DFT results

## orthorhombic Ba4BiS2 (023) surface [Cmcm, No. 63]
DFT (r2SCAN) results
E_surf: 0.43 J/m²